{"compound": "Cd₃S₂Te", "space_group": "Cm, No. 8", "system": "biaxially strained by +1.5% in the (001) plane", "method": "Stillinger-Weber (force field)", "cell volume per atom [Å³/atom]": 28.2}